First-principles data

formula & case & method & calculated smallest direct gap [eV] \\
\hline
potassium platinum carbide K$_2$PtC$_2$ & (11-20) thin film, about 10 Å thick, orientation given in the ordered crystal's axes, with rubidium in place of the outermost potassium & PBEsol & 0.715 \\